HSE06 gives Pd₅Cu₇ (space group #12) an average DOS within approximately ±0.4 eV of the Fermi level of 0.236 states/eV per atom.

r²SCAN predicts that F incorporated on the O sublattice (next to 2 Ti and 1 W) in WTiO₄ (space group #119) (12.5% F) has an average DOS within approximately ±0.4 eV of the Fermi level of 0.182 states/eV per atom.

LDA gives Ru incorporated on the Fe sublattice in TiFePt₂ (space group #123) (1 in 8) an average DOS within approximately ±0.4 eV of the Fermi level of 0.688 states/eV per atom, a spin polarisation near the Fermi level of -57.90 %, a net spin magnetic moment per cell of 14.73 μB and a largest on-site spin moment of 2.295 μB.

r²SCAN+rVV10 gives Co₈Al₇W (space group #65) (middle pair) an average DOS within approximately ±0.4 eV of the Fermi level of 0.409 states/eV per atom, a spin polarisation near the Fermi level of 44.55 %, a net spin magnetic moment per cell of 7.662 μB and a largest on-site spin moment of 0.779 μB.